DFT results

According to DFT-r2SCAN, theta-alumina has an electron effective mass of 0.39 m0.
At the TPSS level, CsBaHgBi (space group F-43m) shows an electron effective mass of 0.17 m0.
According to DFT-PBEsol, In5GaAlN7 (space group R3m) has an electron effective mass of 0.11 m0.
At the rev-vdW-DF2 level, HfZr2S3Se3 (space group Cm) (remark: doubtful) shows an electron effective mass of 0.54 m0.
At the MS-B86bl level, chalcopyrite copper aluminum diselenide (-1.5% equibiaxial strain in (100)) shows an electron effective mass of 0.14 m0.
At the DFT-r2SCAN level, CuRhF6 (space group P-31c) (remark: doubtful: the gap is so narrow that the bands may be inverted) shows an electron effective mass of 1.53 m0.
At the rev-vdW-DF2 level, TiSnPtS6 (space group P3m1) (+1.6% biaxial strain in the (0001) plane, other dimensions held) (remark: doubtful: the gap is so narrow that the bands may be inverted) shows an electron effective mass of 0.92 m0.
According to DFT-PBEsol, ZnB2GeO6 (space group R-3) has an electron effective mass of 0.61 m0.
According to DFT-r2SCAN, ZnSnO2 (space group Pmmn) has an electron effective mass of 0.20 m0.
According to DFT-PBEsol, Cs2HfBr5I (space group I4mm) (-2% equibiaxial strain in (110)) (remark: doubtful) has an electron effective mass of 1.29 m0.
According to DFT-PBEsol, RbSbSeTe (space group R3m) has an electron effective mass of 0.14 m0.
At the DFT-r2SCAN level, CaC4O4 (calcium squarate) (space group I41/amd) (under uniaxial strain of +1.6% in the [100] direction) shows an electron effective mass of 2.12 m0.
At the DFT-PBEsol level, BaSrGa2F10 (space group Imm2) shows an electron effective mass of 0.58 m0.
At the vdW-DF-cx level, BaCaNH (space group P63mc) ([0001] axis strained by +2.4%, remaining dimensions unchanged) shows an electron effective mass of 3.00 m0.
At the DFT-HSE06 level, CsCl-type cesium bromide (space group Pm-3m) (-0.8% equibiaxial strain in (110)) shows an electron effective mass of 0.32 m0.
According to DFT (LDA), Cs3PSeS2 (space group Cm) (Cm order with 33% unlike pairs) has an electron effective mass of 0.66 m0.